DFT results

| compound | symmetry | system | theory | remark | result |
|---|---|---|---|---|---|
| Sc4Y3LaO12 | #6 | point defect Pb_Sc (site 2 of 2), 1 in 8 | DD-r2SCANH | - | calculated maximum gap around the Fermi energy 2.172 eV; calculated highest occupied to lowest unoccupied eigenvalue gap 1.568 eV; cell spin magnetic moment 1 Bohr magnetons; largest local magnetic moment (spin contribution) 0.226 Bohr magnetons |
| VSc2O5 | #82 | point defect Sb_V (4-fold site), 1 in 5 | PBE0 | doubtful | calculated maximum gap around the Fermi energy 1.852 eV |